DFT results

diamond (carbon), Mg_C–O_C pair, charge +1, spin 3/2, about Cs symmetry, nucleus: O with 2 C at 1.42 Å and 1 Mg at 1.72 Å, part of the defect, 2.09 Å from the atom with the most spin by r2SCAN on HSE06 geometries (remark: the ground state is unsure; in a test radical the isotropic part was over 25% off the all-electron value) → ¹⁷O isotropic hyperfine coupling constant -57.9 MHz, axial component of the ¹⁷O hyperfine tensor, (A∥ − A_iso)/2 -5.15 MHz
amorphous In2O3, O atom (bonded to 4 In; 2.79 Å from the defect) at an O vacancy holding two H (charge +2; as one H on metal and a hydroxyl; the missing O was bonded to 4 In; nearest metals In at 2.0 Å, In at 2.3 Å, In at 2.4 Å, In at 2.9 Å and In at 4.0 Å) by r²SCAN (remark: such values missed their lab check; a learned potential made the glass) → ¹⁷O NMR quadrupolar coupling parameter C_Q 5.15 MHz, electric field gradient asymmetry parameter 0.40
tantalum nitride (P-6m2), S trapped at a vacancy of Ta, S coordination: 2 N, incl. E_f(V_Ta) vs. elemental Ta, S source: S2 gas by PBEsol on rescaled r2SCAN geometries (remark: not checked against measurements) → solution energy without ZPE correction 5.08 eV, ZPE-corrected solution energy (ZPE from r2SCAN) 5.10 eV
densified glassy SiO2 with a single Co interstitial, averaged over cells with only the lowest-energy site of each counted by HSE06 on r2SCAN geometries (remark: not checked against measurements; the glass is a bond-switching model; charge or spin leaves the guest in some cells; an electronic state is unsure; inside a band) → triple donor level (2+/3+) above Ev -0.77 eV
hydroxylated α-cristobalite SiO2(101) (single silanols, 4.9 OH/nm²), loss peak (mostly the B-O stretch of O bonded to B and Si) in the infrared difference spectrum (after less before, reacting groups only, field normal to the surface, 20 cm-1 line width) of the step B-O-H* + Hf(NMe2)4 → B-O-Hf(NMe2)3* + HNMe2 (earlier: BCl3 binds at O-H and loses Cl as HCl, then H2O replaces the grafted group's Cl with OH, releasing HCl (twice)), in-plane cell area of 1.6 nm² by r2SCAN+rVV10 (remark: not checked against measurements; the product may have lower forms) → integrated IR intensity of a single line as high as the loss peak, per cell 230 km/mol
COOH adsorbed on Rh(211) precovered with 1.7 (Cp) per nm², 1.78 nm² cell by r2SCAN+rVV10//rev-vdW-DF2 (remark: the same calculation in rev-vdW-DF2 missed its lab check on clean surfaces; the search may have missed a lower arrangement of the layer; the slab's lower magnetic state isn't used; the clean surface's cell may differ in width) → coverage-induced change in adsorption energy from the clean surface (positive if weaker) -0.10 eV
loss of one H atom from adsorbed HCOOH to the Mo(321) surface, leaving COOH* and H*, at a N(CH3)2 precoverage of 3.6 per nm², in-plane cell area 1.11 nm² by optB88-vdW//rev-vdW-DF2 (remark: not checked against measurements) → reaction energy for separately adsorbed reactants and products -0.79 eV
normal Si-O bond in the near-interface region of the SiO2/Si(001) stack, 0.7 Å into the amorphous SiO2 from interface 1, total charge 0, reaction: among the atoms of Si-O + HF, a step that breaks F-H and forms Si-F and O-H by RPBE (remark: one path at one site in one model; the reactants have a lower arrangement; not checked against measurements) → energy of the initial state with respect to the neutral site plus free HF 0.59 eV
Cd-doped GaAlAs2 (P-4m2, 1.4×10²¹ cm⁻³, 12.5% of Ga sites substituted), atomically ordered alloy, neutral dopants on a regular lattice, r2SCAN cell of the dopant-free crystal, SOC off by TASK on r2SCAN geometries (remark: not checked against measurements) → doping-induced energy shift of the bottom level of the split CB edge manifold 0.072 eV, lowest-sublevel spectral weight of the split conduction band minimum (CBM) 49 %, ΔE of the second-lowest split CBM level (doped minus undoped) 0.368 eV, spectral weight of the second-lowest sublevel of the split CBM 41 %
amorphous SiO2 on amorphous InGaZnO4 (model 2), Si atom (bonded to 3 O at 1.59 Å and 1 H at 1.64 Å; bonded to the added H; 5.7 Å into the amorphous SiO2 from the interface) at an O vacancy with added H (charge +1; 5.7 Å into the amorphous SiO2 from the interface) in a stack by PBEsol ΔSCF on HSE06 geometries (remark: atoms' shifts narrowly missed their lab check; one small model of the interface; a final state kept from drawing electrons into an empty level; the frozen core made Si's shifts 12% too large in test molecules) → EB − ⟨EB⟩ for Si 2p (average taken inside the amorphous SiO2 without the defect) 1.67 eV, initial-state Si 2p CLS vs. the mean line of the defect-free a-SiO2 interior 1.99 eV, Si 2p binding energy shift arising from final-state effects, relative to the average line inside the amorphous SiO2 in the absence of the defect -0.32 eV
a single Mg adatom on Ge(100)-(2×1), with one H on each dimer atom by r2SCAN+rVV10 → shortest interatomic distance to H at the equilibrium adsorption site (lowest in energy) 3.04 Å, height h at the preferred adsorption site, above the top atom of the clean surface -0.30 Å, net Bader charge at the lowest-energy adsorption site 0.52 e, absolute Hirshfeld spin moment of the adatom at its most stable site 0.00 Bohr magnetons
2H-molybdenum disulfide, N_S–W_Mo pair, 2H polytype, at the measured lattice, charge -1, Cs symmetry, local vibrational mode: the 4th highest of 4, mostly of atoms other than the defect's N, in a phonon gap by r²SCAN → mode KE fraction on one Mo at 2.03 Å from defect N (higher of 2 values) 0.23, lesser of the fractional contributions to the mode kinetic energy from the 2 Mo neighbours 2.03 Å away from the N of the defect 0.22, fractional contribution to the mode kinetic energy from a W neighbour 2.00 Å away from the N of the defect 0.08, mode KE fraction on one nearby S 0.07
bare β-Si3N4(0001), reaction AlMe3 → AlMe2* + Me* (dissociative adsorption), in-plane supercell area of 1.50 nm² by r2SCAN+rVV10 (remark: this method missed its lab check on barriers; no saddle was found; the barrier from the intact adsorbed state is unknown) → energy barrier from the path's initial state 0.00 eV
cobalt aluminide (Pm-3m), uniaxial strain ⊥ (100), zero transverse strain by r²SCAN (remark: run without spin, though a magnetic state lies lower at the highest stress) → ΔV/V0 at 1.2% tensile strain 1.2 %, ΔV/V0 at 3% tensile strain 3.0 %, ΔV/V0 at 6% tensile strain 6.0 %, ΔV/V0 at 9% tensile strain 9.0 %, ΔV/V0 at 12% tensile strain 12.0 %, ΔV/V0 at 15% tensile strain 15.0 %
near-interface V_O–H defect in the o-Hf0.5Zr0.5O2(100)/a-SiO2 stack, within orthorhombic-phase Hf0.5Zr0.5O2 at a distance of 3.0 Å from interface 1 by HSE06 (remark: one site in one model; the passivant doesn't stay bonded at the defect; a nearby site is lower; a lower state of another sort isn't counted; its depth differs with its charge; this method missed its lab check) → trap level Et(+3/+1) referenced to EV of orthorhombic Hf0.5Zr0.5O2 2.94 eV
Si0.5Ge0.5(100)-(2×1), with one Cl on each dimer atom, etch step Cl(g) → Cl (on its neighbour Si), with none of the surface's bonds parted (the first reaction of Cl• near the Ge-Si back bond of (*Si)2(*SiCl)GeCl), near the site: one Si atom starts bonded to Si at 2.35, Ge at 2.38, Ge at 2.40, Ge at 2.40 Å, 1.22 nm² cell by rev-vdW-DF2//r2SCAN+rVV10 (remark: r2SCAN+rVV10 missed its lab check on barriers; another bond may react more easily; its electronic state is in doubt; one random arrangement of the alloy; semilocal DFT tends to lower or remove radicals' barriers; the etchant has already bound at the start; the saddle covers only part of the step; the saddle may be that of another motion) → energy barrier for the back reaction 0.22 eV
Al3GaP4 (P-43m), Ag_Ga, chemically ordered alloy by r²SCAN (remark: this charge state isn't settled) → net atomic charge of Ag from Bader analysis, defect charge state +1 0.22 e, net atomic charge of Ag from Bader analysis, defect charge state 0 0.19 e
slab of Si(100)-(2×1) with each dimer atom capped by one H and HF subsequently added at an areal density of 0.8 nm⁻², recoil ejection of H from the surface, H atom 0.01 Å below the topmost atom, with 1 H-Si bond to the surface, recoil along the outward surface normal, 1.18 nm² cell, 0 K by r2SCAN molecular dynamics (remark: this method missed its lab check on differences between elements' cohesive energies) → min. recoil energy required for ejection 3.61 eV, recoil-threshold to frozen-atom-removal energy ratio 1.03
4H-silicon carbide (P63mc), complex of a substitutional vanadium impurity at the Si site and a F interstitial defect, 4H polytype, charge -2, spin 1, on the hexagonal site of Si, about Cs symmetry, nucleus: Si with 4 C at 1.81 to 1.91 Å, 3.1 Å from the atom with the most spin, mean of 2 alike by HSE06 → Voronoi spin population of the atom 0.005 electrons, l = 0 projected spin population in the atom's PAW sphere 0.002 electrons, net p-electron spin within the atom's projector augmented-wave sphere 0.003 electrons, d-orbital spin population in the atom's PAW sphere -0.001 electrons
niobium carbide (Fm-3m), interstitial Cl diffusion, Cl replacing C at rest, the C atom kicked out, gas reference Cl2 at 1 bar, dilute, no compounds formed by RPBE + harmonic transition-state theory on rescaled r2SCAN geometries and vibrations (remark: not checked against measurements; the defect's cell may have distorted, which slightly raises its energy; the small cell strains the interstitial, raising its energy; the small cell strains the saddle, raising its energy; a lower path may have been missed; reaching this path from the most stable site may cost more) → log10 P (permeability in atoms/m/s, T = 100 °C) -130.8, log10 P (permeability in atoms/m/s, T = 400 °C) -64.7, log10 P (permeability in atoms/m/s, T = 800 °C) -34.0
Si30C10O55H30 supercell representing OSG (SiCOH) with 1 terminal methyl per 3 Si, reaction Si-CH3 + H2S → Si-SH + CH4 of one molecule with one Si-CH3 bond, before the molecule arrives at one representative 1.84 Å Si–C bond, attacked Si coordinated by 3 O and 1 C, leaving C by 3 H and 1 Si at 110°, 111° and 111° to that bond by r2SCAN+rVV10 (remark: the glass is a bond-switching model) → QTAIM charge of the attacked Si center 3.15 e, Bader charge on the leaving C atom -0.76 e
dicobalt hexacarbonyl tert-butylacetylene adsorbed on bare rutile TiO2(110), adsorbed as the whole molecule, 0.65 per square nanometre by r2SCAN+rVV10 (remark: not checked against measurements; depends on the slab's thickness) → binding energy to the surface (negative if bound) -1.30 eV
first transition structure for solution-phase hydrolysis by water of the Si–N linkage of SiF3–N(SiH3)2, a silicon nitride cluster model, 6 further explicit waters, in pure water, associative path; at this point: Si-O forms by ωB97M-V/SMD//B3LYP-D4 (remark: the vibrations don't confirm a saddle) → bond order (Wiberg) of the Si–N linkage to the departing fragment 0.82, IAO partial charge of the central Si 2.03 e, leaving N atom charge (IAO) -1.35 e, Wiberg bond order (WBO) of the forming silicon–oxygen bond 0.12
gas-phase insertion TaH3Cp2 + SiF2 → TaH2(SiHF2)Cp2 by ωB97X-D3(BJ) → activation entropy at 298 K and 1 bar relative to the separated reactants on the singlet surface -173.3 J/(mol K), zero-point energy correction to the activation enthalpy from separated reactants (singlet pathway) 6.8 kJ mol⁻¹
sapphire (alumina), Zr_Al–Zr_Al pair, charge state -1, total spin 1/2, approximate point group Ci (-1) by PBEsol on HSE06 geometries → spin population summed over all Al atoms 0.04 electrons, spin population summed over all O atoms 0.31 electrons, spin population summed over all Zr atoms 0.65 electrons
reaction Hf(NH2)Cp2* + H* → Hf(NH2)(Cp)* + CpH* on Hf/N-terminated HfN(100) by harmonic transition-state theory on rev-vdW-DF2 (remark: this method missed its lab check on barriers; the saddle is only one stage's, and another may be higher; a lower path, on which other bonds change too, may exist; the barrier may be far too high, as the path may not begin at the reactant's lowest pose; DFT didn't follow the whole path) → log₁₀(k1/s⁻¹), forward step, per site with θ = 1 for each adsorbed reactant, T = 200 °C -10.1, log₁₀(k1/s⁻¹), forward step, per site with θ = 1 for each adsorbed reactant, T = 300 °C -6.2, log₁₀(k1/s⁻¹), forward step, per site with θ = 1 for each adsorbed reactant, T = 400 °C -3.5, log10 of the site-normalized backward rate constant in s⁻¹ at unit coverages, 300 °C -2.8
clean Cu2O(111) surface, ordered monolayer of the carboxylic acid C7HF5O2 (R-COOH → RCOO* + H*, R = pentafluorophenyl, H* on a surface anion), 2-molecule cell, 3.23 molecules/nm² by optB88-vdW on rev-vdW-DF2 geometries (remark: not checked against measurements; a non-stoichiometric surface may be more stable; includes a rearrangement of the surface) → energy change per molecule on reaction of the gas with the uncoated surface (negative if energy is released) -2.30 eV
the reaction CH3N(CH3)CHCH2* → N(CH3)2* + CH2CH* on Ni/Si-terminated NiSi(010) (axes b < a < c) by r2SCAN+rVV10//rev-vdW-DF2 (remark: not checked against measurements) → reaction energy for separately adsorbed reactants and products -0.45 eV
the gas-phase abstraction AlCl3 + GeH3 → AlCl2 + GeH3Cl by PW6B95-D3(BJ)//ωB97X-D3(BJ) (remark: the same calculation in ωB97M-V missed its lab check on activation energies; the saddle lies below the separated products) → activation enthalpy ΔH‡ at 298 K for the doublet pathway from isolated reactants 57.6 kJ mol⁻¹
wurtzite AlN (P63mc), Ca on Al's site next to a vacancy of N, net spin 1 μB at charge +1 and 0 μB at charge 0 by DD-r2SCAN → donor level (0/+) above Ev 2.33 eV, donor level (0/+) below Ec 4.32 eV
clean GaAs (110), reaction H2S(g) → SH* + H* (dissociative adsorption; SH goes to the Ga atom and H to the As atom) at two bonded surface atoms (bare Ga and bare As), A = 1.35 nm² per surface cell by transition-state theory on r2SCAN+rVV10 (remark: this method missed its lab check on barriers) → log10 of the reaction rate per free site in s⁻¹ from the gas at 1 Torr and 400 °C 1.3, log10 of the reaction rate per free site in s⁻¹ from the gas at 1 Torr and 550 °C 1.6, log10 of the reaction rate per free site in s⁻¹ from the gas at 1 Torr and 700 °C 1.7, log10 of the rate coefficient in s⁻¹ for crossing the barrier out of the adsorbed state at 400 °C 6.1, log10 of the rate coefficient in s⁻¹ for crossing the barrier out of the adsorbed state at 550 °C 7.4, log10 of the rate coefficient in s⁻¹ for crossing the barrier out of the adsorbed state at 700 °C 8.3
dissociation of adsorbed SiI3CH3 into adsorbed CH3 and SiI3 on the (110) surface of tetragonal MoSi2, Mo/Si-terminated by harmonic transition-state theory on rev-vdW-DF2 (remark: this method missed its lab check on barriers; a much lower path may exist) → log10 of the forward rate coefficient in s⁻¹ at 200 °C -5.3, log10 of the forward rate coefficient in s⁻¹ at 300 °C -2.0, log10 of the forward rate coefficient in s⁻¹ at 400 °C 0.3, log10 of the site-normalized backward rate constant in s⁻¹ at unit coverages, 300 °C 0.4, log10 of the reactive uptake coefficient per gas-surface collision at T = 300 °C 0.0